Calculated properties

PET-OMAD-S (machine-learned potential) predicts that Sn5Pd2La4 in C2/m has a frequency of the lowest Γ-point optical mode (negative values denote imaginary frequencies) of 57.49 cm⁻¹.